Simulation summary

Crystal  Space group  Case  Method  Energy relative to the unstrained structure [meV/atom]  Mean in-plane stress σ<sub>∥</sub> (positive = tensile) [GPa]
Ga<sub>2</sub>InYO<sub>6</sub>  P-3m1  +1.5% (0001) biaxial strain  PET-OMAD-S (machine-learned potential)  3.725  3.232